We ran r2SCAN+rVV10 on Er on Al's site in In3AlAs4 (P-43m) (an ordered alloy) and found that its QTAIM charge of the Er atom with the defect in the 0 charge state is 1.73 e.